Compound & Space group & Method & Effective mass of electrons [mₑ] \\
\hline
CaAg$_{2}$ZrF$_{8}$ & Pmmm & DFT (r2SCAN) & 0.68 \\